SevenNet-l3i5 (machine-learned potential) predicts that the (100) surface of AgCuF3 [Pnma] (8.3 Å film) has a surface energy per unit area of 0.2 J/m2.
DFT-PBEsol predicts that trigonal Ru4RhNi(11-20) surface [P3m1, #156] (film 8.0 angstroms in thickness) has a D(E) averaged from about 0.2 eV below to about 0.2 eV above EF of 1.521 states/eV per atom.